Simulation summary

At the r²SCAN+rVV10 level, Fm-3m Pt(110) on Cmc21 Bi2SiO5(110) shows a shortest interatomic distance across the interface of 2.12 Å and a dipole potential step across the interface of 1.53 eV.

According to r²SCAN+rVV10, δ-NbN(100) on cubic Li2Te(110) has a shortest interatomic distance across the interface of 2.11 Å and a dipole potential step across the interface of -0.539 eV.

According to r²SCAN+rVV10, fcc Ni(111) on cubic BP(111)B has a shortest interatomic distance across the interface of 1.92 Å and a dipole potential step across the interface of 0.354 eV.

According to r²SCAN+rVV10, L10 NbIr(100) on trigonal La2O3(0001), fit 3 has a shortest interatomic distance across the interface of 2.10 Å and a dipole potential step across the interface of 2.07 eV.

According to r²SCAN+rVV10, orthorhombic Ru5Si3(100) on rhombohedral Al2O3(0001) has a shortest interatomic distance across the interface of 1.85 Å and a dipole potential step across the interface of 0.743 eV.

According to r²SCAN+rVV10, AlB2-type YSi2(10-10) on cubic SrO(100) has a shortest interatomic distance across the interface of 2.08 Å and a dipole potential step across the interface of 2.09 eV.

At the r²SCAN+rVV10 level, cubic TiN(100) on hexagonal BaAgSb(10-10) shows a shortest interatomic distance across the interface of 2.33 Å and a dipole potential step across the interface of -0.392 eV.

According to r²SCAN+rVV10, hexagonal Mo2GaC(0001) on antifluorite K2S(111) has a shortest interatomic distance across the interface of 2.72 Å and a dipole potential step across the interface of 4.04 eV.

At the r²SCAN+rVV10 level, cubic LaZn(110) on tetragonal PbTiO3(100) shows a shortest interatomic distance across the interface of 2.42 Å and a dipole potential step across the interface of -0.394 eV.

According to r²SCAN+rVV10, Fm-3m Ag(100) on Pm-3m SrTiO3(100) has a shortest interatomic distance across the interface of 2.43 Å and a dipole potential step across the interface of 0.341 eV.

At the r²SCAN+rVV10 level, C15 YNi2(110) on cubic Ge(110) shows a shortest interatomic distance across the interface of 2.21 Å and a dipole potential step across the interface of -0.519 eV.

At the r²SCAN+rVV10 level, P63/mmc CuS(0001) on Ibam SiSe2(100) shows a shortest interatomic distance across the interface of 2.60 Å.